cubic barium stannate, uniaxial strain ε = -0.5% along [001] / PBE+SOC / me* 0.12 m_e [lab value: BaSnO3 (cubic perovskite, Pm-3m): electron mass = 0.36 m_e (film, 7.6e+20 carriers per cm³, heavily n-type doped, nonparabolic band)]
In3Sc2AlN6 (P31m) / r²SCAN / me* 0.24 m_e
chalcopyrite ZnSiP2 (I-42d), on the lattice of ZnGeP2 / RPBE / me* 0.33 m_e [lab value: unstrained ZnSiP2 (I-42d): electron mass = 0.11 m_e]
ScYAl2N4 (Pm) / GGA-PBE / me* 0.91 m_e